Calculated properties

MoH2(EtCp)2 adsorbed on Mo(110) precovered with 9.1 CO per nm², 1.75 nm² cell; optB88-vdW//rev-vdW-DF2 (remark: the same calculation in rev-vdW-DF2 missed its lab check on clean surfaces; an adsorbate's ring lies on the surface, and has nearly left its metal; an adsorbed state may be short-lived); adsorption energy E$_{ads}$ (negative = bound) -2.92 eV
bare Ru(0001), Al atom (bonded to N, and to 3 Ru of the surface) of intact adsorbed AlH3(NMe3), coverage 0.99 per nm²; r²SCAN ΔSCF on r²SCAN+rVV10 geometries (remark: not checked against measurements); core-level Al 2p3/2 binding-energy shift (relative to Al bonded to 3 H and N in gaseous AlH3(NMe3), after adding the adsorbate-free surface's work function) -0.18 eV; initial-state part of the Al 2p3/2 shift (relative to Al bonded to 3 H and N in gaseous AlH3(NMe3), after adding the adsorbate-free surface's work function) 2.80 eV; final-state (screening) part of the Al 2p3/2 shift (relative to Al bonded to 3 H and N in gaseous AlH3(NMe3), after adding the adsorbate-free surface's work function) -2.98 eV
the reaction Rh(PF3)* → Rh* + PF3* on Rh(111) precovered with 6.0 P per nm², 1.01 nm² cell; harmonic transition-state theory on rev-vdW-DF2 (remark: this method missed its lab check on clean surfaces' barriers; the barrier may be too high, as the path starts above the reactants' lowest state); log10 of the forward rate constant in s⁻¹ at 200 °C 3.1; log10 of the forward rate constant in s⁻¹ at 300 °C 4.7; log10 of the forward rate constant in s⁻¹ at 400 °C 5.8
Hf$_{0.25}$Zr$_{0.75}$O$_2$:Si (Pca2₁, Si on 6.25% of cation sites), stress-free, one quasi-random Zr23Hf7Si2O64 cell, lowest unconstrained path found for polarization reversal in 32 formula units; r²SCAN+rVV10 (remark: not checked against measurements; a more distorted form of the stress-free polar phase is lower; the path passes a structure below both polar states); ferroelectric switching barrier 2.8 meV per formula unit
ferroelectric orthorhombic hafnium oxide, (Ti$_{\mathrm{Hf}}$–H$_{\mathrm{i}}$) defect complex, charge -2, spin 1/2, about C1 symmetry, nucleus: Ti with 7 O at 2.08 to 2.47 Å, part of the defect and with the most spin; HSE06 (remark: transition-metal guests' couplings missed their lab check; much of the isotropic part may be the PAW potential's error; the electron may be partly the host's own; the orbital term is left out, and may be large); principal titanium-47 hyperfine parameter closest to zero 17.3 MHz; principal value of A(⁴⁷Ti) with the second-largest magnitude 41.2 MHz; ⁴⁷Ti principal hyperfine coupling constant (largest in magnitude) 79.5 MHz; a$_{iso}$^core(⁴⁷Ti) 62.6 MHz
Ti (titanium) (#194), Ru solute; RPBE on r²SCAN geometries (remark: the same calculation in r2SCAN missed its lab check on differences between solutes; this route is in doubt); equilibrium E$_a$ for diffusion via vacancies, from the ground-state site 2.53 eV
interstitial In solute atom in hydrogenated amorphous silicon carbonitride SiCN:H (21% H), charge +3, mean over cells' lowest sites; r2SCAN (remark: the glass is a bond-switching model; the guest binds to a flaw of the glass in some cells); Bader partial charge of indium 1.12 e; total spin moment of the cell 0.0 Bohr magnetons
amorphous multicomponent oxide with In, Ga and Zn cations in a mole ratio of 5:1:6, In atom (bonded to 6 O; 3.82 Å from the defect) at interstitial H (charge -1; as H on metal; nearest metals Zn at 1.6 Å, In at 2.0 Å, In at 3.3 Å, In at 3.3 Å and Zn at 3.4 Å); LAK on r²SCAN geometries (remark: such values missed their lab check, which had only other elements; a learned potential made the glass; usually not the lowest form at this charge); ¹¹⁵In NMR quadrupolar coupling parameter C_Q 172 MHz
product complex of the gas-phase protolysis Ru(acac)2(CO)2 + HI → Ru(acac)I(CO)2 + Hacac, singlet; Hacac: acetylacetone (enol), acac: acetylacetonate; ωB97M-V//ωB97X-D3(BJ) (remark: not checked against measurements); enthalpy minus the summed enthalpies of the isolated reactants, all at 298 K -76.6 kJ/mol
CH$_2$CCH* dissociating to CH$_2$CC* + H* on Al/Cu-terminated θ-CuAl$_2$(101); harmonic transition-state theory on optB88-vdW//rev-vdW-DF2 (remark: the same calculation in rev-vdW-DF2 missed its lab check on barriers); log10 of the forward rate constant in s⁻¹ at 200 °C -2.0; log10 of the forward rate constant in s⁻¹ at 300 °C 0.7; log10 of the forward rate constant in s⁻¹ at 400 °C 2.7; log10(k$_{rev}$/s⁻¹) at 300 °C, per site at unit coverages 3.4
thermally activated ALD of Ir on the (100) face of iridium by dosing bis(ethene)(cyclopentadienyl)iridium and then NH$_3$, doses: 10 Pa for 2 s then 100 Pa for 10 s, with 5 s purges; a mean-field microkinetic model on r²SCAN+rVV10//rev-vdW-DF2 (worse than guessing on published processes) (remark: this model missed its lab check; the model has no sink for the precursor's carbon, so any that stays limits growth); ALD window lower temperature limit, 50–400 °C scan 375 °C
zinc-blende indium phosphide, (N$_{\mathrm{P}}$–V$_{\mathrm{In}}$) defect complex, charge -2, spin 1/2, about Cs symmetry, nucleus: P with 4 In at 2.56 to 2.58 Å, 4.04 Å from the atom with the most spin; HSE06 (remark: the isotropic part lacks core polarization); isotropic ³¹P hyperfine coupling constant 33.1 MHz; dipolar ³¹P hyperfine coupling T (A∥ = A$_{iso}$ + 2T) 14.5 MHz